Within hybrid DFT (HSE06), a sheet of BP (two layers, turned 180°, B over B) is found to have an ionization potential of 5.47 eV.